Computed values

When L11 NiCu is calculated with PW91 (remark: doubtful), the DOS within ~0.2 eV of E_F is 0.828 states/eV per atom and the degree of spin polarisation around E_F is -23.22 %.